Computed values

Calculations on [Zn(H$_{2}$O)$_{6}$]²⁺(aq) (octahedrally coordinated, singlet spin state) with B3LYP-D4/C-PCM with no outer waters yield a min. Zn–water bond length of 2.120 Å and a length of the longest zinc–water bond of 2.128 Å.